r2SCAN meta-GGA predicts that Zr2Co (space group I4/mcm, tetragonal) has a net magnetic moment μ of 0.00 Bohr magnetons per atom.